{"formula": "rhombohedral lithium indium oxide", "sg": "R-3m, No. 166", "xc": "a calculation of effective masses (r2SCAN on HSE06's structure, without spin-orbit coupling)", "hole mass in the lightest direction [mₑ]": 1.13, "hole mass in the heaviest direction [mₑ]": 2.14, "holes' distance to the next band at their edge [eV]": 0.07, "electrons' least distance to the next band, among the states near their edge [eV]": 3.27, "holes' least distance to the next band, among the states near their edge [eV]": 0.00}
{"formula": "Ag3AuSe2", "sg": "Cmme", "xc": "a calculation of effective masses (r2SCAN on HSE06's structure, without spin-orbit coupling)", "hole mass in the lightest direction [mₑ]": 0.21, "hole mass in the heaviest direction [mₑ]": 1.26, "holes' distance to the next band at their edge [eV]": 0.40, "electrons' least distance to the next band, among the states near their edge [eV]": 0.44, "holes' least distance to the next band, among the states near their edge [eV]": 0.32, "mean mass of the heavier carrier in r2SCAN [mₑ]": 0.43}
{"formula": "orthorhombic ordered SbSI0.5Cl0.5", "sg": "Pmc21, No. 26", "xc": "a calculation of effective masses (r2SCAN on HSE06+D3's structure, without spin-orbit coupling)", "hole mass in the lightest direction [mₑ]": 1.26, "hole mass in the heaviest direction [mₑ]": 2.20, "holes' distance to the next band at their edge [eV]": 0.34, "electrons' least distance to the next band, among the states near their edge [eV]": 0.00, "holes' least distance to the next band, among the states near their edge [eV]": 0.00}
{"formula": "rhombohedral LiAl2SbO6", "sg": "R3, No. 146", "xc": "a calculation of effective masses (r2SCAN on HSE06's structure, without spin-orbit coupling)", "hole mass in the lightest direction [mₑ]": 2.77, "hole mass in the heaviest direction [mₑ]": 4.18, "holes' distance to the next band at their edge [eV]": 0.18, "electrons' least distance to the next band, among the states near their edge [eV]": 3.77, "holes' least distance to the next band, among the states near their edge [eV]": 0.04}